compound	theory	remark	result
LaPt₂(111)/Al(111) interface	r2SCAN+rVV10	-	shortest interatomic distance across the interface 2.48 angstrom
NbSe₂(0001)/FeAs₂(010) interface, fit 2	r2SCAN+rVV10	-	shortest interatomic distance across the interface 2.82 angstrom; interface dipole (ID) 0.709 eV
P63/mmc MoSe2(0001) on C2/c Ta2O5(100)	r2SCAN+rVV10	-	W_sep 0.401 J/m2; shortest interatomic distance across the interface 3.04 angstrom; interface dipole (ID) -0.140 eV
Ti₂AlC(0001)/Cs₂PtCl₆(111) interface	r2SCAN+rVV10	-	shortest interatomic distance across the interface 2.41 angstrom; interface dipole (ID) -0.303 eV
PtCoO₂(112̄0)/MgSb₂O₆(100) interface	r2SCAN+rVV10	-	shortest interatomic distance across the interface 1.78 angstrom; interface dipole (ID) -2.30 eV
Y₃Ge₅(001)/tetragonal BaTiO₃(100) interface	r2SCAN+rVV10	this method failed a lab check: work of separation	W_sep 1.31 J/m2
fcc Co(111) on BaTiF₆(112̄0)	r2SCAN+rVV10 with HSE06 band edges	this method failed a lab check: a barrier's change between two metals on one substrate	Schottky barrier Φ_n 0.635 eV; Schottky barrier Φ_p 6.00 eV
Rb₂O(110) deposited on CuGaSe₂(110)	r2SCAN+rVV10 with HSE06 band edges	-	ΔE_v (Rb₂O relative to CuGaSe₂) -0.548 eV; ΔE_c (Rb₂O relative to CuGaSe₂) 0.834 eV